Calculations on type-I clathrate Ba4Ag3Si20 with MS2 yield a magnetic moment per atom of 0.00 μB per atom.
With r2SCAN, we obtain for CaLaAlHfO6 [Pc] a magnetic moment per atom of 0.00 μB per atom.